Calculated properties

r2SCAN+U run on monoclinic Ag2Ni3Mn3FePd(AsO4)2(PO4)4 [C2, No. 5], temperature: 300 (remark: without scattering by spins) finished: lattice thermal conductivity in its best direction at 300 K by the Boltzmann equation in r2SCAN+U = 1.56 W/(m K), mean lattice thermal conductivity with one isotope of each element at 300 K by the Boltzmann equation in r2SCAN+U = 1.33 W/(m K), lattice thermal conductivity along a at 300 K by the Boltzmann equation in r2SCAN+U = 1.51 W/(m K), lattice thermal conductivity along b at 300 K by the Boltzmann equation in r2SCAN+U = 1.13 W/(m K), lattice thermal conductivity along c at 300 K by the Boltzmann equation in r2SCAN+U = 1.29 W/(m K)
r²SCAN run on cubic Mg2Ni20GeB6 [Fm-3m, No. 225] finished: shear modulus = 92 GPa, Young's modulus = 241 GPa
Boltzmann equation in r2SCAN+U run on monoclinic La2NiHfO6 [P21/c, No. 14], temperature: 300 finished: mean width of the phonons, as a share of their frequency, in r2SCAN+U at 300 K = 2.8 %, share of the lattice thermal conductivity that is tunnelling between modes at 300 K by the Boltzmann equation in r2SCAN+U = 10.95 %
r²SCAN run on rhombohedral CuMgS2 [R3m, No. 160] finished: contrast of the reflectance between polarisations at 633 nm = 32 points, mean ε2 of the transitions between bands from 800 to 2500 nm = 8.1, mean absorption of a small sphere in water from 700 to 1350 nm = 36.1 μm² per μm³, mean absorption of a small sphere in water from 400 to 700 nm = 8.5 μm² per μm³
r²SCAN run on orthorhombic MgAl3GeN5(150) surface [C2221, No. 20] finished: surface energy = 2.29 J/m²
r2SCAN+rVV10 run on BaLa2Au2ZnSb4 [I-42d] finished: formation energy = -0.94 eV per atom
r2SCAN+rVV10 run on monoclinic K4Pd2PoSe2S(100) surface [Cm, No. 8] (remark: may be polar) finished: surface energy = 0.35 J/m²
r2SCAN+rVV10 run on Mn2Ga2S5 [P-3m1] finished: largest atomic moment = 4.26 μB, magnetisation = 0.00 T, lead of parallel spins over the best other order = -61 meV per magnetic atom